First-principles data

| compound | system | theory | remark | activation energy of the vacancy hop relative to that of Ni itself (difference in barriers minus vacancy binding) [eV] |
|---|---|---|---|---|
| Ga at an Ni site in a-Ni₅₅W₄₅ | mean over sites | RPBE on r2SCAN geometries | the same calculation in r2SCAN missed its lab check; a learned potential made the glass; some hops end in hardly any well; only 2 sites gave a value; sites were chosen for an easy hop of the host's atom | -0.23 |
| Ag at an Ni site in a-Ni₅₀Zr₅₀ | mean over sites | r2SCAN | this method missed its lab check; a learned potential made the glass; only 1 site gave a value; sites were chosen for an easy hop of the host's atom | -0.22 |
| Si at an Ni site in a-Ni₆₀Nb₄₀ | mean over sites | PBEsol on r2SCAN geometries | the same calculation in r2SCAN missed its lab check; a learned potential made the glass; only 2 sites gave a value; sites were chosen for an easy hop of the host's atom | -0.14 |
| Sb at an Ni site in a-Ni₅₅W₄₅ | mean over sites | r2SCAN | this method missed its lab check; a learned potential made the glass; only 2 sites gave a value; sites were chosen for an easy hop of the host's atom | -0.59 |
| Au at an Ni site in a-Ni₅₀Ta₅₀ | mean over sites | PBEsol on r2SCAN geometries | the same calculation in r2SCAN missed its lab check; a learned potential made the glass; only 2 sites gave a value; sites were chosen for an easy hop of the host's atom | -0.19 |